WSi2 in I4/mmm, Co migration by the interstitial mechanism by optB86b-vdW on r2SCAN geometries (remark: not checked against measurements; may not be converged with the cell's size) -> solution energy at the highest saddle (against bulk Co) 5.57 eV
MoSi2 in No. 139, diffusion of interstitial ruthenium by optB86b-vdW on r2SCAN geometries (remark: not checked against measurements; may not be converged with the cell's size) -> solution energy at the highest saddle (against bulk Ru) 7.25 eV